monoclinic (P21/c) ZrO2 with Sc on 6.25% of the cation sites and Cl on 3.12% of the anion sites (stress-free, one quasi-random Zr30Sc2O62Cl2 cell) was studied in LDA (remark: not checked against measurements), where its shortest edge of the pseudocubic cell equals 5.094 Å, its middle edge of the pseudocubic cell equals 5.205 Å and its longest edge of the pseudocubic cell equals 5.221 Å.
the oxygen-vacancy–chlorine complex near the interface of SiO$_2$-capped polar GaN (0.7 Å inside the a-SiO$_2$ layer, measured from interface 1 with the Ga-face (0001) of GaN) was studied in r2SCAN (remark: one site in one model; not checked against measurements), where its passivation reaction energy (negative if exothermic) exchanging atoms with Cl2 molecules (Fermi level at mid-gap of GaN) equals -3.13 eV and its passivation reaction energy (negative if exothermic) from HCl, releasing 1/2 H2 (Fermi level at mid-gap of GaN) equals -2.16 eV.
Within r2SCAN+rVV10, the band of the symmetric C-H stretch of CH3 bonded to C (3 modes per cell) at the reacting site after the step O-HfCl3* + tBuOH → O-HfCl2(OtBu)* + HCl (earlier: HfCl4 binds at O-H and loses Cl as HCl) on α-cristobalite SiO2(101) with 4.9 single silanols per nm² (1.6 nm² cell) (remark: such values missed their lab check in r2SCAN+rVV10; the product may have lower forms) is found to have a harmonic wavenumber (intensity-weighted mean) of 3010 cm-1, an anharmonic wavenumber (Morse estimate) of 2883 cm-1 and a harmonic wavenumber with D in place of H of 2163 cm-1.
Within DD-PBE0 on HSE06 geometries, a palladium atom occupying an aluminum lattice site in wurtzite AlN (spin-1/2 center with charge -2, near-Cs symmetry) is found to have a net spin on all the Al atoms of 0.03 electrons, a net spin on all the N atoms of 0.26 electrons and a net spin on all the Pd atoms of 0.71 electrons.